Ti4Ge2AlPb in #10
functional: r2SCAN
remark: doubtful
lattice parameter c: 7.404 Å

Pt3Sn2 in #63, V_Sn[0] (8-fold site), 30-atom cell, Pt-rich
functional: PBEsol
formation energy E_f: 1.6 eV